{"compound": "ScRhSi3", "space_group": "Cmmm", "system": "(100) surface, 7.8 Å film", "method": "HSE12s", "remark": "doubtful: it includes the strain energy of another functional's geometry", "specific surface energy [J m-2]": 1.61}
{"compound": "PrTeCl", "space_group": "P4/nmm", "system": "(100)-oriented surface, t_film = 4.4 Å", "method": "PBEsol+U", "max. atomic spin moment ms [Bohr magnetons]": 1.933}
{"compound": "SrIrSi", "space_group": "P213", "system": "(001) surface, 12.9 Å film", "method": "HSEsol", "workfunction [eV]": 2.92}
{"compound": "MnB2GeO6", "space_group": "R-3", "system": "substitutional Si on the B site (Si_B), 1/8 substitution", "method": "HSE06", "substitution energy [eV]": 2.21}
{"compound": "Ga2Al3", "space_group": "R-3m", "system": "substitutional Sn on the Al site (Sn_Al) (next to 6 Al and 6 Ga), 1/21 substitution", "method": "HSEsol", "D(E) averaged from about 0.4 eV below to about 0.4 eV above EF [states/eV per atom]": 0.329}
{"compound": "Sr3In4Ge2", "space_group": "C2/m", "system": "(010)-oriented surface, t_film = 9.2 Å", "method": "PBEsol", "D(E) averaged from about 0.2 eV below to about 0.2 eV above EF [states/eV per atom]": 0.521}
{"compound": "InSeO3F", "space_group": "P-1", "system": "(001) surface, 13.1 Å film", "method": "vdW-DF3-opt1", "conduction band minimum below the vacuum level [eV]": 4.16}
{"compound": "Zn5SSe2Te2", "space_group": "I-4m2", "system": "(100)-oriented surface, t_film = 4.1 Å", "method": "r2SCAN", "conduction band minimum below the vacuum level [eV]": 3.20}
{"compound": "RhCuSe4", "space_group": "P2/m", "system": "Fe substituting for Cu, 1 in 4", "method": "WC", "remark": "doubtful: it includes the strain energy of another functional's geometry", "substitution energy [eV]": 0.12}
{"compound": "CdHgZnS3", "space_group": "Pmm2", "system": "Ga substituting for Zn (site 2 of 2), 1 in 4", "method": "r²SCAN-L", "remark": "doubtful: it includes the strain energy of another functional's geometry", "substitution energy [eV]": 0.84}
{"compound": "InGa3Se4Te2", "space_group": "Cm", "method": "HISS", "computed largest eigenvalue gap in the neighborhood of the Fermi level [eV]": 1.791, "computed E_LUMO − E_HOMO [eV]": 1.791}
{"compound": "PtPd8As2", "space_group": "P-1", "system": "neutral antisite As on the Pd sublattice (As_Pd) (next to 3 As, 8 Pd and 1 Pt), 33-atom supercell", "method": "r2SCAN", "mean radial displacement of the defect's first coordination shell (positive outward) [Å]": 0.020, "maximum host-atom displacement [Å]": 0.271}